Calculated properties

An O atom (in HO2; bonded to H and O, and to Zn of the surface; accepting an H bond from O, donating an H bond to O) of reacted H2O2 (split into HO2 (on Zn) and H (on O)) on hydroxylated wurtzite ZnO(0001), with 5.6 bridging OH per nm² (coverage 0.92 per nm²) was studied in PBEsol ΔSCF on r2SCAN+rVV10 geometries (remark: the slab has an unscreened polarization field; the slab's own field lowers the top's lines by roughly 0.2 eV against the substrate's; other products may be lower), where its O 1s binding energy (referenced to the vacuum level of the adsorbate-free surface, calibrated to one measured line) equals 535.72 eV and its O 1s BE shift from the substrate signal equals 2.19 eV.
A surface O atom (bonded to H and 2 La; donating an H bond to S; 0.1 Å below the adsorbate-free surface's top heavy atom; one of 2 alike) beside reacted H2S (split into SH (on La) and H (on O)) on hydroxylated (0001) surface of hexagonal La₂O₃ with 10.0 OH groups per nm² (adsorbed at a surface density of 0.83 × 10¹⁴ per cm²) was studied in HSE06 ΔSCF on r2SCAN+rVV10 geometries (remark: its lab check passed, but had no case like this; one of several forms of this termination; the surface is metastable, as it has a lower form; other products may be lower; a little less sure, as it converged slowly), where its O 1s binding energy (referenced to the vacuum level of the adsorbate-free surface, calibrated to one measured line) equals 533.52 eV.
Within HSE06 ΔSCF on r2SCAN+rVV10 geometries, a surface O atom (bonded to H and Si, and to Hf of the adsorbate; donating an H bond to O; 0.4 Å below the adsorbate-free surface's top heavy atom) beside intact adsorbed Hf(OiPr)4 on amorphous SiO2 with 4.1 OH per nm² (coverage 0.34 per nm²) (remark: its lab check passed, but had no case like this; one small patch, and a learned potential made the glass; the surface is metastable, as it has a lower form; at best metastable, as a reacted form is lower) is found to have an O 1s binding energy (referenced to the vacuum level of the adsorbate-free surface, calibrated to one measured line) of 538.40 eV and an O 1s BE shift from the substrate signal of 0.23 eV.
An O atom (bonded to H and C; donating an H bond to O) of intact adsorbed hexafluoroacetylacetone (enol) on fluorinated (001)-oriented m-HfO₂ slab with 7.6 bridge-bonded F atoms per nm² (adsorbed at a surface density of 0.95 × 10¹⁴ per cm²) was studied in HSE06 ΔSCF on r2SCAN+rVV10 geometries (remark: its lab check passed, but had no case like this; one of several forms of this termination; the surface is metastable, as it has a lower form; at best metastable, as a reacted form is lower), where its O 1s binding energy (referenced to the vacuum level of the adsorbate-free surface, calibrated to one measured line) equals 539.17 eV and its O 1s BE shift from the substrate signal equals 2.69 eV.
Within PBEsol ΔSCF on r2SCAN+rVV10 geometries, a surface O atom (bonded to H and 2 Zr; 0.2 Å below the adsorbate-free surface's top heavy atom) beside reacted EtSH (split into C2H5S (on Zr) and H (on O)) on clean monoclinic ZrO₂(001) surface (adsorbed at a surface density of 0.93 × 10¹⁴ per cm²) (remark: its lab check passed, but had no case like this; the surface is metastable, as it has a lower form; other products may be lower) is found to have an O 1s binding energy (referenced to the vacuum level of the adsorbate-free surface, calibrated to one measured line) of 536.95 eV and an O 1s BE shift from the substrate signal of 1.13 eV.
Within r2SCAN ΔSCF on r2SCAN+rVV10 geometries, an O atom (bonded to Mo, and to Ti of the surface) of intact adsorbed MoOCl4 on pristine TiN(100) (adsorbed at a surface density of 0.86 × 10¹⁴ per cm²) (remark: its lab check passed, but had no case like this; partly dissociated, with a bond stretched by over 18%; may be in another magnetic state; may include a change of magnetic state) is found to have an O 1s core-level binding energy relative to E_F (calibrated against one experimental peak) of 529.00 eV.
Within PBEsol ΔSCF on r2SCAN+rVV10 geometries, an O atom (bonded to C, and to Ga of the surface; O-C 1.25 Å, O-surface Ga 1.98 Å) of intact adsorbed Mo(CO)6 on bare β-Ga2O3(010) (coverage 0.73 per nm²) (remark: its lab check passed, but had no case like this; the surface is metastable, as it has a lower form) is found to have an O 1s binding energy (referenced to the vacuum level of the adsorbate-free surface, calibrated to one measured line) of 538.16 eV and an O 1s BE shift from the substrate signal of 1.74 eV.
Within PBEsol ΔSCF on r2SCAN+rVV10 geometries, a surface O atom (bonded to 2 Ti, and to Mo of the adsorbate; 1.1 Å below the adsorbate-free surface's top heavy atom) beside the adsorbed product of the step O-H* + MoO2Cl2 → O-MoO2Cl* + HCl on hydroxylated anatase TiO2(001), with 4.7 terminal OH per nm² (coverage 0.78 per nm²) (remark: its lab check passed, but had no case like this; the real surface's full reconstruction is left out; the product may have lower forms) is found to have an O 1s binding energy (referenced to the vacuum level of the adsorbate-free surface, calibrated to one measured line) of 536.12 eV and an O 1s BE shift from the substrate signal of 0.44 eV.